{"compound": "Cu interstitial in a-CaMgSi2O6", "system": "net charge +2, Fermi energy at midgap, cell average over ground-state sites", "method": "r2SCAN", "remark": "not checked against measurements; a learned potential made the glass", "heat of solution relative to bulk Cu [eV]": 2.33, "solution energy with a gas-phase Cu atom as reference [eV]": -1.57}
{"compound": "a-Si:H (10% H, H12Si108 cell)", "system": "one N2 molecule, lowest-energy solute site in one amorphous cell, centred 2.22 Å from the nearest atom of the solute-free host, minimum solute–host separation r(N–H) = 2.42 Å", "method": "r2SCAN on r2SCAN+rVV10 geometries", "remark": "not checked against measurements; a learned potential made the glass; for the intact gas, which may also react with the glass", "solution energy E_sol (gas-phase reference, negative = bound) [eV]": 0.41}
{"compound": "OsAl", "space_group": "Pm-3m", "system": "interstitial Cl, most stable site, Cl next to 2 Al and 4 Os, Cl taken from HCl with release of H2", "method": "RPBE on rescaled r2SCAN geometries", "remark": "not checked against measurements", "E_sol (no ZPE) [eV]": 7.09, "zero-point-corrected dissolution energy (zero-point term from r²SCAN) [eV]": 7.11}
{"compound": "NiAl", "space_group": "Pm-3m", "system": "interstitial C, most stable site, C taken from diamond", "method": "r2SCAN+rVV10 on rescaled r2SCAN geometries", "remark": "not checked against measurements", "E_sol (no ZPE) [eV]": 3.15}
{"compound": "amorphous SiBCN with 8 at.% H (Si28B24N54C8H10 model)", "system": "one H2O molecule, lowest-energy solute site in one amorphous cell, centred 2.12 Å from the nearest atom of the solute-free host, minimum solute–host separation r(O–Si) = 1.86 Å", "method": "PBE0-D3(BJ) on r2SCAN+rVV10 geometries", "remark": "not checked against measurements; the glass is a bond-switching model; for the intact gas, which may also react with the glass", "solution energy E_sol (gas-phase reference, negative = bound) [eV]": -0.95}
{"compound": "an extra La atom in amorphous SiOCN with 11% H", "system": "charge 0, mean over cells' lowest sites", "method": "PBEsol on r2SCAN geometries", "remark": "not checked against measurements; the glass is a bond-switching model; charge or spin leaves the guest in some cells", "heat of solution relative to bulk La [eV]": -1.16, "solution energy with a gas-phase La atom as reference [eV]": -5.91}
{"compound": "an extra La atom in amorphous SiOₓ with x = 1.5", "system": "charge 0, mean over cells' lowest sites", "method": "r2SCAN", "remark": "not checked against measurements; the glass is a bond-switching model", "heat of solution relative to bulk La [eV]": -0.03, "solution energy with a gas-phase La atom as reference [eV]": -3.96}
{"compound": "Al2 Pt1", "space_group": "Fm-3m", "system": "interstitial N (N_i), N incorporated from NH3 with loss of H2, at its preferred site coordinated to 4 Al and 1 Pt", "method": "r2SCAN+rVV10 on rescaled r2SCAN geometries", "remark": "not checked against measurements; a lower, broken-up form of the interstitial isn't counted", "E_sol (no ZPE) [eV]": 2.10, "zero-point-corrected dissolution energy (zero-point term from r²SCAN) [eV]": 1.67}